Calculated properties

| compound | symmetry | theory | theoretical density [g/cm³] | cohesive energy [eV/atom] | density of states at the Fermi level [per eV per atom] |
|---|---|---|---|---|---|
| Ba4Sc2Cr5HfGe2VO8 | P4/mmm | r²SCAN | 6.09 | 5.45 | 0.205 |